r2SCAN meta-GGA run on Ti2W4MnCo [P-4m2, no. 115], superlattice, 1/1 stacking finished: net spin moment = 0.2 μB per atom
PET-OMat-S (machine-learned potential) run on LaCoGeP [P4/nmm, no. 129] finished: V/N = 20 Å³/atom
PET-OMat-S (machine-learned potential) run on Fe2MnPt [P-6m2, no. 187] finished: V/N = 13 Å³/atom
HSE06 hybrid DFT run on SrMg2P2 [I4/mmm] finished: me* = 0.28 mₑ
r2SCAN meta-GGA run on CdHgS2 [P4/mmm, no. 123], superlattice, 3/3 stacking finished: near-Fermi-level density of states (DOS, window half-width ≈ 0.4 eV) = 0.295 states/eV per atom
r2SCAN meta-GGA run on Th2SnPbS6 [Pm], 1 + 1 superlattice finished: V/N = 26 Å³/atom
r2SCAN meta-GGA run on Pt2Si [I4/mmm, no. 139] (remark: doubtful: differences from other cells or methods may come from unequal k-meshes, smearings or other settings) finished: arithmetic mean of the Voigt and Reuss shear moduli = 69.88 GPa, modulus of elasticity (Hill average) = 190.2 GPa, elastic constant C13 = 187.2 GPa, elastic constant C33 = 261.8 GPa
r2SCAN meta-GGA run on CaCe3Se2S2 [Cmmm, no. 65], superlattice, 1/1 stacking (remark: doubtful: it includes the strain energy of another functional's geometry) finished: ΔEf = -2.1 eV/atom